{"compound": "AgPd14Cr", "space_group": "P4/mmm, No. 123", "system": "nickel incorporated on the palladium sublattice (Ni_{Pd}) (site 1 of 5), site fraction 1/28", "method": "PBEsol", "electronic DOS in a window of about ±0.4 eV centered on the Fermi energy [states/eV per atom]": 1.383, "spin polarization P close to the Fermi level [%]": 11.18, "maximum atom-resolved spin moment [Bohr magnetons]": 2.742}
{"compound": "Sn5GeS6", "system": "freestanding sheet", "method": "WC", "remark": "doubtful: it includes the strain energy of another functional's geometry", "heat of formation [eV/atom]": -0.37}
{"compound": "lanthanum diselenide (LaSe2)", "space_group": "Pma2, No. 28", "system": "antimony incorporated on the selenium sublattice (Sb_{Se}) (site 4 of 4), site fraction 1/16", "method": "HSE06", "remark": "doubtful", "cell spin magnetic moment [Bohr magnetons]": 0.000, "maximum atom-resolved spin moment [Bohr magnetons]": 0.000}
{"compound": "Th2Ge", "space_group": "I4/mcm", "system": "(101) surface, 9.3 Å film", "method": "PBEsol", "surface energy γ [J m⁻²]": 1.44}
{"compound": "Sn2Rh2Sr", "space_group": "I4/mmm, No. 139", "system": "(101) surface, 4.1 Å thick", "method": "MS-PBEl", "remark": "doubtful", "electronic DOS in a window of about ±0.2 eV centered on the Fermi energy [states/eV per atom]": 0.747}
{"compound": "ordered HfSe1.5Te0.5", "space_group": "P3m1, No. 156", "system": "antimony incorporated on the tellurium sublattice (Sb_{Te}) (site 1 of 2), site fraction 1/8", "method": "SG4", "remark": "doubtful: it includes the strain energy of another functional's geometry", "energy of substitution [eV]": 1.28}
{"compound": "Ti2NbHfO8", "space_group": "Cmmm, No. 65", "system": "(100) surface, 9.9 Å thick", "method": "SevenNet-l3i5 (machine-learned potential)", "surface energy γ [J m⁻²]": 0.79}
{"compound": "AuMn2Zr3", "space_group": "P4/mmm, No. 123", "system": "(110) surface, 4.5 Å thick", "method": "HSE06", "calculated band gap Eg [eV]": 0.00}
{"compound": "Ag3CuPt8", "space_group": "P-4m2, No. 115", "method": "HSE06", "calculated band gap Eg [eV]": 0.00}
{"compound": "Zn3AgAu12", "space_group": "P4/mmm, No. 123", "method": "r2SCAN+SOC", "electronic DOS in a window of about ±0.4 eV centered on the Fermi energy [states/eV per atom]": 0.291}
{"compound": "AgAu", "space_group": "P-3m1, No. 164", "system": "neutral interstitial helium (He_{i}), 36 atoms/cell", "method": "r²SCAN", "remark": "doubtful", "electronic DOS in a window of about ±0.4 eV centered on the Fermi energy [states/eV per atom]": 0.305}
{"compound": "ScIBr", "space_group": "P2_1/m, No. 11", "system": "selenium incorporated on the bromine sublattice (Se_{Br}), site fraction 1/8", "method": "MS-PBEl", "electronic DOS in a window of about ±0.4 eV centered on the Fermi energy [states/eV per atom]": 0.652}
{"compound": "Rh8W", "system": "(110)-cut slab, around 11 Å thick, {100} surface in the parent cubic setting, substitutional Pt on the outermost Rh sites", "method": "LDA", "calculated band gap Eg [eV]": 0.00}
{"compound": "Au3BaGe", "space_group": "P4/nmm, No. 129", "system": "indium incorporated on the gold sublattice (In_{Au}) (site 1 of 3), In doping level: 16.7%", "method": "r²SCAN", "electronic DOS in a window of about ±0.4 eV centered on the Fermi energy [states/eV per atom]": 0.408}
{"compound": "CoKCl3", "system": "(10-10)-cut slab, roughly 12 angstroms thick, using the ordered phase's crystallographic axes, outermost potassium atoms replaced by cesium", "method": "HSE06", "ionisation energy [eV]": 5.87}
{"compound": "Na6CdGe2", "space_group": "C2/m", "system": "In substituting for Cd, 1 in 4", "method": "PBEsol", "electronic DOS in a window of about ±0.4 eV centered on the Fermi energy [states/eV per atom]": 0.237}
{"compound": "SrCo2Ga3", "space_group": "Cmcm", "system": "Fe substituting for Co, 1 in 8", "method": "HSE06", "spin polarization P close to the Fermi level [%]": -8.80, "maximum atom-resolved spin moment [Bohr magnetons]": 2.945}
{"compound": "Rh3Ga", "space_group": "Pmmn", "method": "PBEsol", "remark": "without LO-TO splitting", "highest-frequency Γ mode without LO–TO splitting [cm-1]": 247}
{"compound": "NiThSi", "space_group": "I4_1md, No. 109", "system": "(100) surface, 8.1 Å thick", "method": "r²SCAN", "average nearest-neighbor distance ⟨dNN⟩ [Å]": 2.513, "distance between the top and bottom atomic planes of the slab [Å]": 6.221, "shortest interatomic distance d_min [Å]": 2.262}
{"compound": "Al2Cu2PdIrTi2", "space_group": "P-4m2, No. 115", "system": "lithium incorporated on the palladium sublattice (Li_{Pd}), site fraction 1/4", "method": "r2SCAN+rVV10", "energy of substitution [eV]": 1.95}
{"compound": "In2PtSc", "space_group": "Cmcm, No. 63", "method": "r²SCAN", "lattice constant a [Å]": 4.269, "cell parameter along the b axis [Å]": 10.14, "length of lattice vector c [Å]": 7.624, "density ρ [g/cm³]": 9.449, "average nearest-neighbor distance ⟨dNN⟩ [Å]": 2.771, "shortest interatomic distance d_min [Å]": 2.723}
{"compound": "LiAgAl2Se4", "space_group": "I-4", "system": "Sn substituting for Al (site 2 of 2), 1 in 8", "method": "LDA", "remark": "doubtful", "cell spin magnetic moment [Bohr magnetons]": 0.000, "maximum atom-resolved spin moment [Bohr magnetons]": 0.000}
{"compound": "ZrCu2Rb2S4", "space_group": "P-1, No. 2", "system": "strontium incorporated on the rubidium sublattice (Sr_{Rb}), site fraction 1/6", "method": "HSE06", "calculated largest Eg near the Fermi energy [eV]": 0.741, "calculated E_gap (HOMO-LUMO) [eV]": 0.000}
{"compound": "BiNiLa", "space_group": "F-43m, No. 216", "system": "(110) surface, 11.7 Å thick", "method": "BLYP", "surface energy γ [J m⁻²]": 0.62}
{"compound": "Cd6SSe5", "space_group": "P31m, No. 157", "system": "(10-10) surface, 6.4 Å thick", "method": "HSE06", "calculated lowest direct bandgap [eV]": 2.653}
{"compound": "KNaPH", "space_group": "P3m1", "system": "(11-20) surface, 14.9 Å film", "method": "HSE06", "calculated band gap Eg [eV]": 1.57}
{"compound": "K2NaGaAs2", "system": "(010) film, about 7 Å thick, with Rb for the outermost K", "method": "HSE06", "ionisation energy [eV]": 2.02}
{"compound": "ordered PdSe0.5S1.5", "space_group": "P2_1, No. 4", "method": "rVV10", "mean nearest-neighbour distance of S [Å]": 2.170}
{"compound": "Y2PTe", "space_group": "P6_3/mmc, No. 194", "method": "LDA", "remark": "doubtful: it includes the strain energy of another functional's geometry", "heat of formation [eV/atom]": -1.69}
{"compound": "Sc2I3", "space_group": "C2/m, No. 12", "system": "neutral iodine vacancy (V_{I}) (site 1 of 3), 30-atom cell, Sc-rich growth conditions", "method": "HSE06+D3(BJ)", "remark": "doubtful: it includes the strain energy of another functional's geometry", "formation enthalpy [eV]": 1.35}
{"compound": "Bi2Rh2Sr", "space_group": "P2_1/m, No. 11", "system": "(010) surface, 4.7 Å thick", "method": "PBEsol", "surface energy γ [J m⁻²]": 0.61}
{"compound": "MgZn3SeTe3", "space_group": "Cm", "method": "HISS", "calculated band gap Eg [eV]": 2.24}